Simulation summary

magnesium tin nitride MgSnN₂ in P3m1, under biaxial strain of -3% in the (0001) plane, other dimensions fixed
functional: GGA-PBE
mean distance to the nearest neighbour: 2.033 Å
shortest distance from Sn to its first shell of neighbours: 1.991 Å
longest distance from Sn to its first shell of neighbours: 2.117 Å

In6Se7 in P21/m, +2.4% biaxial strain in the (001) plane, other dimensions held
functional: r²SCAN
mean distance to the nearest neighbour: 2.740 Å
shortest distance from In to its first shell of neighbours: 2.642 Å
longest distance from In to its first shell of neighbours: 3.321 Å